Computed values

Within RPBE//r2SCAN+rVV10, the reaction BCl* → B* + Cl* (decomposition of an adsorbed fragment; the group's Cl moves to a surface Si atom that is two bonds from its site) bridging the two atoms of one dimer (Si and Si) on otherwise clean Si(001)-2×1 (2.36 nm² cell) (remark: r2SCAN+rVV10 missed its lab check on barriers) is found to have an Ea of 1.21 eV and an activation energy for the back reaction of 0.60 eV.
Within optB88-vdW//r2SCAN+rVV10, the reaction O-H* + BuCN → O-(BuCN·H)* (BuCN = pentanenitrile) on OH-terminated amorphous SiO2 (4.1 OH nm⁻²) (1.45 nm² of surface per supercell) (remark: r2SCAN+rVV10 missed its lab check on barriers; a lower path may exist; one patch of a glass that a learned potential made; the slab has a lower form) is found to have an activation energy from the adsorbed state of 1.91 eV and a ΔE‡ relative to the separated reactants of 0.46 eV.